Calculated properties

* fcc Cu Σ5(001) twist GB with Ti solute, replacing Cu, 3.13 solute atoms per nm²: r2SCAN meta-GGA (remark: the functionals differ on the solute's moment) moment on the Ti solute atom 0.55 μB